DFT results

| compound | symmetry | case | functional | remark | result | observed |
|---|---|---|---|---|---|---|
| MoN2Nb | P-6m2 | at p = 7.5 GPa | PBEsol | - | unit-cell parameter a 2.870 Å; c 5.642 Å; density ρ 8.947 g/cm^3; mean distance to the closest neighbouring atom 2.167 Å; min. Nb–1NN distance 2.194 Å; first-shell Nb bond distance (max.) 2.194 Å | - |
| L11 CuNi | - | - | LDA | - | mean Fermi velocity ⟨v_F⟩ 3.687 10⁵ m/s | - |
| antifluorite dipotassium telluride | - | - | LDA | - | unit-cell parameter a 7.897 Å; density ρ 2.775 g/cm^3; mean distance to the closest neighbouring atom 3.420 Å; min. K–1NN distance 3.420 Å; first-shell K bond distance (max.) 3.420 Å | a = 8.168 Å (antifluorite), density = 2.52 g/cm³ (fluorite, pycnometric) |
| BaCaO6Ti2 | P4/mmm | - | r2SCANh | - | computed bandgap 3.1 eV | - |
| GaIn2Sb3 | I-4m2 | - | PBEsol | doubtful: it includes the strain energy of another functional's geometry | E_f -0.1 eV atom⁻¹ | - |
| Ga4Ta3Zr3 | Amm2 | - | PBE | - | density ρ 9.942 g/cm^3; mean distance to the closest neighbouring atom 2.653 Å; unit-cell parameter a 3.540 Å; lattice parameter b 10.13 Å; c 10.20 Å; mean first-shell distance at the Ga site 2.840 Å | - |
| indium(II) sulfide (InS) | - | 2D slab, uniaxial strain of +3% parallel to the shortest primitive vector | PET-OMAD-S (machine-learned potential) | - | softest optical mode frequency at q = 0 (negative if unstable) 34.64 cm^-1 | - |
| Zr2Ti4NbN7 | R-3m | - | PBE | - | average volume per atom 10 Å3/atom | - |
| CoGePtSi | Pm | +1.5% biaxial strain parallel to (001) | PBE | - | unit-cell parameter a 5.447 Å; lattice parameter b 3.581 Å; c 5.974 Å; density ρ 10.11 g/cm^3; mean distance to the closest neighbouring atom 2.392 Å; min. Ge–1NN distance 2.392 Å | - |
| Ge3Sc2Se3Te3 | C2/m | - | PBE | doubtful: the gap is so narrow that the bands may be inverted | conduction-band effective mass 0.60 m0 | - |
| CdGa4O8Zn | F-43m | - | SevenNet-l3i5 (machine-learned potential) | - | softest optical mode frequency at q = 0 (negative if unstable) 113.2 cm^-1 | - |
| Ge3N8PbSi2 | Pm | uniaxial strain ∥ [010]: -3.6% | PET-MAD-S 1.6 (machine-learned potential) | - | average volume per atom 12 Å3/atom | - |
| Pb2SiSe4 | P21/c | +3% uniaxial strain along [001] | r²SCAN | - | E_strain 1.587 meV atom⁻¹; uniaxial normal stress (compression negative) 0.579 GPa | - |
| ferrous telluride (FeTe) | - | 2D slab | PW91 | - | total magnetic moment per atom 0.9 μ_B/atom | - |
| KLaO6Sn2 | I-42m | - | PBEsol | - | unit-cell parameter a 5.657 Å; c 8.274 Å; density ρ 6.413 g/cm^3; mean distance to the closest neighbouring atom 2.166 Å | - |
| Ga4In3P7 | R3m | -3% biaxial strain parallel to (0001) | PET-OMat-S (machine-learned potential) | - | E_strain 20.22 meV atom⁻¹; direction-averaged in-plane stress σ_ip (positive for tension) -4.841 GPa | - |
| BiISi | P3m1 | - | rev-vdW-DF2 | - | E_f 0.1 eV atom⁻¹ | - |
| Ge3NiPd5 | Amm2 | +3.6% strain along the [010] axis, no transverse cell relaxation | PBEsol | - | mean density of states in a window of roughly ±0.2 eV centred on E_F 0.245 states/eV per atom; E_strain 13.72 meV atom⁻¹; uniaxial normal stress (compression negative) 8.215 GPa | - |
| ZrGeSi2O8 | Imm2 | - | PBEsol | - | E_f -2.5 eV atom⁻¹ | - |
| BaAlSiH | P3m1 | +1% biaxial strain in the (10-10) plane | HSE06@PBE | - | computed E_g^dir 1.657 eV | - |
| CsVBr3 | P63/mmc | +1.5% biaxial strain in the (10-10) plane | r²SCAN | not the ground state | softest optical mode frequency at q = 0 (negative if unstable) 27.83 cm^-1 | - |
| Al2C3Zr5 | R-3m | uniaxial strain ∥ [11-20]: -3% | PBEsol | - | mean density of states in a window of roughly ±0.2 eV centred on E_F 0.320 states/eV per atom; E_strain 13.20 meV atom⁻¹; uniaxial normal stress (compression negative) -8.746 GPa | - |
| S8Si3Sn | C2 | strained +5.4% in shear between [010] and [001] | PBE | - | computed bandgap 2.2 eV | - |
| NbO4V | I-4m2 | AFM stacking of FM (001) layers | PBE+rVV10L | - | computed bandgap 0.0 eV | - |
| O8Ti3Zr | Cm | +1.6% biaxial strain parallel to (100) | r2SCAN+D3(BJ)-ATM | - | average volume per atom 13 Å3/atom | - |
| NbVP2 | Imm2 | -1.5% biaxial strain in the (001) plane | LDA | - | mean Fermi velocity ⟨v_F⟩ 2.593 10⁵ m/s | - |
| VFe5Co4 | P4/mmm | - | PBEsol | doubtful | total magnetic moment per atom 1.8 μ_B/atom | - |
| Ag2CO3 | P21/m | +4.5% biaxial strain in the (100) plane | vdW-DF-C09 | - | E_strain 19.10 meV atom⁻¹; direction-averaged in-plane stress σ_ip (positive for tension) 5.613 GPa | - |
| SnZnO2 | P4mm | at 4.5 GPa | HSEsol | - | computed bandgap 1.4 eV | - |
| Cu2NiZn | P4/mmm | uniaxial strain ∥ [110]: -0.8% | LDA | - | mean density of states in a window of roughly ±0.2 eV centred on E_F 0.261 states/eV per atom; mean Fermi velocity ⟨v_F⟩ 6.593 10⁵ m/s; E_strain 0.538 meV atom⁻¹; uniaxial normal stress (compression negative) -1.962 GPa | - |
| MoN2Ti | P63/mmc | - | PET-OMAD-S (machine-learned potential) | - | average volume per atom 10 Å3/atom | - |
| H3KSr | Pm-3m | - | rVV10 | - | computed E_g^dir 1.760 eV | - |